DFT results

r2SCAN molecular dynamics run on Ru(0001), with a full layer of H in fcc hollows, recoil ejection of RuH from the surface, outward-normal kick to the whole RuH group incl. shared ligands, 9 Ru-Ru, 2 Ru-H and 2 H-Ru bonds to the surface, Ru 1.04 Å below the highest atom, 1.01 nm² cell, 0 K (remark: not checked against measurements) finished: estimated outward kinetic energy Ek retained by the ruthenium atom after ejection by a recoil of 8.631 eV = 0.21 eV, estimated outward kinetic energy Ek retained by the ruthenium atom after ejection by a recoil of 12.38 eV = 3.96 eV